Computed values

Formula & Symmetry & System & Functional & Remark & Result \\
\hline
Li3Zn & Fm-3m & - & r2SCAN & - & V/N 16.4 Å³/atom \\
SbTaSe$_4$ & Cmmm & - & r2SCAN+SOC & doubtful: it includes the strain energy of another functional's geometry & formation enthalpy -0.38 eV/atom \\
Cu$_2$SiO$_3$ & Cmc2$_1$ & - & PBE & - & wavenumber of the lowest-lying optical phonon at the Brillouin zone centre (negative if imaginary) 65.23 cm^-1 \\
B3Al2Sb5 & R3m & at 1.5 GPa & PBE & - & length of lattice vector a 3.942 Å; c-axis lattice parameter 49.95 Å; mass density 5.151 g cm⁻³; average nearest-neighbour interatomic distance 2.360 Å; average distance from the B site to its 4 nearest neighbors 2.359 Å \\